First-principles data

| formula | symmetry | functional | remark | energy of mixing from Pt2Ni5Al7 and Pt2Co5Al7 in the P2/m structure [meV/atom] |
|---|---|---|---|---|
| Pt2CoNi4Al7 | Pm | TPSS | doubtful: it includes the strain energy of another functional's geometry | 5.130 |